[r2SCAN] Si: the Si(001) surface with 1 P and 1 H added, and 3 Si removed, structure 4d7854: energy from the start = -2.73 eV